hexagonal V2AlC(0001) deposited on orthorhombic ZnSiN2(010) / r²SCAN+rVV10 / shortest distance across the interface: 1.91 Å / interfacial dipole: 0.584 eV
cubic CuI(110) with an orthorhombic Ni2Si(100) overlayer / r²SCAN+rVV10 with HSE06 band edges (remark: this method failed a lab check: a barrier's change between two metals on one substrate) / n-type SBH: 1.60 eV / p-type SBH: 0.952 eV
orthorhombic intermetallic TmNi2OsBe2 [Cmmm], species: Mg, start: crystal / LDA (remark: the crystal is unstable) / energy released on reaction with solid magnesium: 0.32 eV per Mg atom
cubic InAs(110) deposited on cubic ZnGa2O4(110) / r²SCAN+rVV10 / interface separation energy: 1.12 J/m² / shortest distance across the interface: 2.16 Å / interfacial dipole: -0.615 eV